Calculated properties

Ta3W (0001) surface (R-3m), t_film = 5.6 Å | TM (remark: doubtful: it includes the strain energy of another functional's geometry) | E_surf: 3.50 J m⁻²
EuGa4 (100) surface (I4/mmm), t_film = 8.6 Å | DFT-HSE06 (remark: doubtful: it includes the strain energy of another functional's geometry) | E_surf: 0.70 J m⁻²
ordered W1.5Mo0.5Cr (110) surface (P4/mmm), t_film = 6.5 Å | r2SCAN+rVV10 | E_surf: 3.77 J m⁻²
TiW4 (101) surface (I4/m), t_film = 8.6 Å | MACE-MPA-0 (machine-learned potential) | E_surf: 3.49 J m⁻²
VMoF6 (10-10) surface (R-3), t_film = 7.4 Å | DFT-r2SCAN | E_surf: 0.96 J m⁻²
LuScO3 (Pnma), (100) surface, 8.4 Å film | DFT-r2SCAN | E_surf: 1.52 J m⁻²
Au7Ag2 (10-10) surface (P-31m), t_film = 8.6 Å | r2SCAN+D4+SOC (remark: doubtful: it includes the strain energy of another functional's geometry) | E_surf: 1.33 J m⁻²
BaCuSn (100) surface (P4/nmm), t_film = 9.4 Å | DFT-r2SCAN | E_surf: 0.61 J m⁻²
BaCaAsF (100) surface (P4/nmm), t_film = 9.4 Å | DFT-HSE06 | E_surf: 0.54 J m⁻²
CaZnGa3 (100) surface (I-4m2), t_film = 6.2 Å | PET-OMAD-S (machine-learned potential) | E_surf: 0.84 J m⁻²
BaPtGa (001) surface (P2_13), t_film = 13.6 Å | DFT-HSE06 (remark: doubtful: it includes the strain energy of another functional's geometry) | E_surf: 0.76 J m⁻²
Ba2Ga3Si (11-20) surface (P-6m2), t_film = 4.3 Å | r2SCAN+SOC (remark: doubtful: it includes the strain energy of another functional's geometry) | E_surf: 0.74 J m⁻²
Ag2In (010) surface (Pnma), t_film = 8.4 Å | DFT (LDA) (remark: doubtful: it includes the strain energy of another functional's geometry) | E_surf: 1.05 J m⁻²
VCr2Mn3 (110) surface (P4/mmm), t_film = 9.9 Å | DFT-PBEsol | E_surf: 3.24 J m⁻²
TiMo2 (0001) surface (P-3m1), t_film = 8.3 Å | HSE03 (remark: doubtful: it includes the strain energy of another functional's geometry) | E_surf: 3.58 J m⁻²
LiCaAs (001) surface (Pnma), t_film = 7.8 Å | DFT (LDA) (remark: doubtful: it includes the strain energy of another functional's geometry) | E_surf: 0.91 J m⁻²